Calculated properties

Compound	Theory	Remark	Result
F-43m GaP(100) on P4/nmm CaHCl(001)	r2SCAN+rVV10 with HSE06 band edges	-	Ev(GaP) - Ev(CaHCl) 2.19 eV; Ec(GaP) - Ec(CaHCl) -0.515 eV
La2Hf2O7 (110) (Fd-3m)/FeSi (110) (P213) interface	r2SCAN+rVV10 with HSE06 band edges	-	Ev(La2Hf2O7) - Ev(FeSi) -2.95 eV; Ec(La2Hf2O7) - Ec(FeSi) 1.50 eV
ZrO2 (100) (P42/nmc)/B6O (01-12) (R-3m) interface	r2SCAN+rVV10 with HSE06 band edges	-	Ev(ZrO2) - Ev(B6O) -2.82 eV; Ec(ZrO2) - Ec(B6O) 0.0699 eV
InP (100) (F-43m)/AgAlO2 (10-10) (P63/mmc) interface, coincidence cell 2	r2SCAN+rVV10 with HSE06 band edges	-	Ev(InP) - Ev(AgAlO2) 1.50 eV; Ec(InP) - Ec(AgAlO2) 0.00495 eV
Cs2S3 (110) (Cmc21)/ZrMo2O8 (20-1) (C2/c) interface	r2SCAN+rVV10 with HSE06 band edges	-	Ev(Cs2S3) - Ev(ZrMo2O8) 3.54 eV; Ec(Cs2S3) - Ec(ZrMo2O8) 1.63 eV
R-3m CdCN2(01-12) on Pca21 Bi2MoO6(110)	r2SCAN+rVV10 with HSE06 band edges	-	Ev(CdCN2) - Ev(Bi2MoO6) 1.11 eV; Ec(CdCN2) - Ec(Bi2MoO6) 1.66 eV
Ca2V2O7 (101) (P-1)/HfO2 (100) (Pca21) interface	r2SCAN+rVV10 with HSE06 band edges	-	Ev(Ca2V2O7) - Ev(HfO2) 0.610 eV; Ec(Ca2V2O7) - Ec(HfO2) -0.921 eV
CaTiO3 (100) (Pnma)/SiO2 (10-10) (P3221) interface	r2SCAN+rVV10 with HSE06 band edges	-	Ev(CaTiO3) - Ev(SiO2) 1.08 eV; Ec(CaTiO3) - Ec(SiO2) -2.85 eV
AuBr (001) (P42/ncm)/AlAs (100) (F-43m) interface, coincidence cell 2	r2SCAN+rVV10 with HSE06 band edges	-	Ev(AuBr) - Ev(AlAs) -1.33 eV; Ec(AuBr) - Ec(AlAs) -0.806 eV
Te (10-10) (P3121)/Zn2SnO4 (010) (Imma) [spinel (110)] interface	r2SCAN+rVV10 with HSE06 band edges	-	Ev(Te) - Ev(Zn2SnO4) 2.29 eV; Ec(Te) - Ec(Zn2SnO4) -0.110 eV
Pnna GeAsSe(001) on P4/nmm BaHCl(001)	r2SCAN+rVV10 with HSE06 band edges	-	Ev(GeAsSe) - Ev(BaHCl) 0.330 eV; Ec(GeAsSe) - Ec(BaHCl) -1.83 eV
I-42d CdGeAs2(100) on Fd-3m Si(110)	r2SCAN+rVV10 with HSE06 band edges	-	Ev(CdGeAs2) - Ev(Si) 0.220 eV; Ec(CdGeAs2) - Ec(Si) -0.441 eV
HoNiSb (110) (F-43m)/CuGaSe2 (110) (I-42d) interface	r2SCAN+rVV10 with HSE06 band edges	4f levels left out	Ev(HoNiSb) - Ev(CuGaSe2) 0.539 eV; Ec(HoNiSb) - Ec(CuGaSe2) -0.411 eV
Te (10-10) (P3121)/Ag2BaGeS4 (110) (I-42m) interface	r2SCAN+rVV10 with HSE06 band edges	-	Ev(Te) - Ev(Ag2BaGeS4) -0.110 eV; Ec(Te) - Ec(Ag2BaGeS4) -1.32 eV
AlInN2 (010) (Pmc21) [wurtzite (10-10)]/BaSnF6 (11-20) (R-3) interface	r2SCAN+rVV10 with HSE06 band edges	-	Ev(AlInN2) - Ev(BaSnF6) 5.24 eV; Ec(AlInN2) - Ec(BaSnF6) 0.00354 eV
AlSb (110) (F-43m)/MoTe2 (0001) (P63/mmc) interface, coincidence cell 2	r2SCAN+rVV10 with HSE06 band edges	-	Ev(AlSb) - Ev(MoTe2) 0.116 eV; Ec(AlSb) - Ec(MoTe2) 0.462 eV